Task: estimate the r2SCAN + SOC result for Pt₃In₇ (Im-3m) (r2SCAN structure).
Answer: Fermi velocity averaged over the Fermi surface 8.63 ×10⁵ m/s

Q: What does r2SCAN give for Pd5InSe (P4/mmm) (r2SCAN structure)?
A: The Fermi velocity averaged over the Fermi surface is 4.43 ×10⁵ m/s.

Task: estimate the r2SCAN + SOC result for LuPd₂Ge (Pnma) (r2SCAN structure, axes c < b < a).
Answer: Fermi velocity averaged over the Fermi surface 4.10 ×10⁵ m/s

Task: estimate the r2SCAN result for CaPtSi (P21/c) (r2SCAN structure, axes b < a < c).
Answer: Fermi velocity averaged over the Fermi surface 5.39 ×10⁵ m/s

Q: What does HSE06 give for MnP-type MoAs (r2SCAN structure, axes b < a < c)?
A: The Fermi velocity averaged over the Fermi surface is 4.53 ×10⁵ m/s.

Task: estimate the r2SCAN result for Ta2PdSe6 (C2/m) (r2SCAN structure, axes b < c < a) (remark: without dispersion, so weakly bound layers or chains may lie too far apart).
Answer: Fermi velocity averaged over the Fermi surface 4.05 ×10⁵ m/s

Task: estimate the r2SCAN result for HfSb (Cmcm) (r2SCAN structure, axes a < b < c).
Answer: Fermi velocity averaged over the Fermi surface 2.96 ×10⁵ m/s

Task: estimate the r2SCAN + SOC result for La₃Nb₂N₆ (I4/mmm) (r2SCAN structure).
Answer: Fermi velocity averaged over the Fermi surface 5.84 ×10⁵ m/s

Q: What does HSE06 give for Pd5GaAs (P4/mmm) (r2SCAN structure)?
A: The Fermi velocity averaged over the Fermi surface is 8.49 ×10⁵ m/s.

Q: What does r2SCAN give for 1T-TiTe₂ (r2SCAN structure) (remark: without dispersion, so weakly bound layers or chains may lie too far apart; the lattice has imaginary phonons at 295 K in one or more functionals)?
A: The Fermi velocity averaged over the Fermi surface is 4.45 ×10⁵ m/s.

Task: estimate the r2SCAN + SOC result for SrPd₂Bi₂ (P2₁/m) (r2SCAN structure, axes b < a < c) (remark: without dispersion, so weakly bound layers or chains may lie too far apart).
Answer: Fermi velocity averaged over the Fermi surface 5.06 ×10⁵ m/s

Task: estimate the LAK result for ScCu₂Si₂ (I4/mmm) (r2SCAN structure).
Answer: Fermi velocity averaged over the Fermi surface 7.86 ×10⁵ m/s

Task: estimate the r2SCAN + SOC result for B2 ScIr (Pm-3m) (r2SCAN structure).
Answer: Fermi velocity averaged over the Fermi surface 6.31 ×10⁵ m/s

Task: estimate the PBEsol result for Li2CdSn (Fm-3m) (r2SCAN structure) (remark: the lattice has imaginary phonons at 295 K in one or more functionals).
Answer: Fermi velocity averaged over the Fermi surface 10.5 ×10⁵ m/s

Q: What does r2SCAN give for TaIrTe₄ (Pmn2₁) (r2SCAN structure, axes a < b < c) (remark: without dispersion, so weakly bound layers or chains may lie too far apart; its Fermi surface is small, so slight doping could change this greatly)?
A: The Fermi velocity averaged over the Fermi surface is 2.83 ×10⁵ m/s.

Task: estimate the r2SCAN + SOC result for Re₂C (P6₃/mmc) (r2SCAN structure).
Answer: Fermi velocity averaged over the Fermi surface 8.30 ×10⁵ m/s

Task: estimate the LAK result for C15 ZrNi₂ (r2SCAN structure) (remark: the lattice has imaginary phonons at 295 K in one or more functionals).
Answer: Fermi velocity averaged over the Fermi surface 2.57 ×10⁵ m/s

Task: estimate the r2SCAN + SOC result for low-temperature Ni₃Sn₂ (r2SCAN structure, axes b < a < c).
Answer: Fermi velocity averaged over the Fermi surface 3.89 ×10⁵ m/s

Q: What does r2SCAN + SOC give for Ta₃Ru₅B₂ (P4/mbm) (r2SCAN structure)?
A: The Fermi velocity averaged over the Fermi surface is 5.65 ×10⁵ m/s.

Q: What does r2SCAN give for rock-salt YBi (r2SCAN structure) (remark: without dispersion, so weakly bound layers or chains may lie too far apart)?
A: The Fermi velocity averaged over the Fermi surface is 7.02 ×10⁵ m/s.

Q: What does r2SCAN give for Pd₅Al₃ (Pbam) (r2SCAN structure, axes c < a < b)?
A: The Fermi velocity averaged over the Fermi surface is 5.27 ×10⁵ m/s.

Task: estimate the LAK result for SrHg2 (P6/mmm) (r2SCAN structure) (remark: the lattice has imaginary phonons at 295 K in one or more functionals).
Answer: Fermi velocity averaged over the Fermi surface 7.12 ×10⁵ m/s

Task: estimate the r2SCAN result for Mg₄Ir₇As₆ (Im-3m) (r2SCAN structure).
Answer: Fermi velocity averaged over the Fermi surface 3.93 ×10⁵ m/s

Task: estimate the r2SCAN result for Lu2Cu2In (P4/mbm) (r2SCAN structure).
Answer: Fermi velocity averaged over the Fermi surface 5.13 ×10⁵ m/s

Task: estimate the PBEsol result for YGaI (P-3m1) (r2SCAN structure) (remark: without dispersion, so weakly bound layers or chains may lie too far apart).
Answer: Fermi velocity averaged over the Fermi surface 2.97 ×10⁵ m/s

Task: estimate the PBEsol result for LiTi₃S₆ (P-3m1) (r2SCAN structure) (remark: without dispersion, so weakly bound layers or chains may lie too far apart).
Answer: Fermi velocity averaged over the Fermi surface 3.31 ×10⁵ m/s

Task: estimate the r2SCAN result for La₂MgNi₂ (P4/mbm) (r2SCAN structure).
Answer: Fermi velocity averaged over the Fermi surface 3.86 ×10⁵ m/s

Q: What does HSE06 give for TlCu4S3 (P4/mmm) (r2SCAN structure)?
A: The Fermi velocity averaged over the Fermi surface is 3.80 ×10⁵ m/s.

Q: What does HSE06 give for B33 HfPt (Cmcm) (r2SCAN structure, axes a < c < b) (remark: the lattice has imaginary phonons at 295 K in one or more functionals)?
A: The Fermi velocity averaged over the Fermi surface is 6.38 ×10⁵ m/s.

Q: What does r2SCAN give for HfRuSi (Ima2) (r2SCAN structure, axes c < a < b)?
A: The Fermi velocity averaged over the Fermi surface is 3.81 ×10⁵ m/s.

Q: What does PBEsol give for LaAu₂Si₂ (I4/mmm) (r2SCAN structure)?
A: The Fermi velocity averaged over the Fermi surface is 8.04 ×10⁵ m/s.

Q: What does LAK give for Sc₂Ir₅SiB₂ (P4/mbm) (r2SCAN structure)?
A: The Fermi velocity averaged over the Fermi surface is 4.92 ×10⁵ m/s.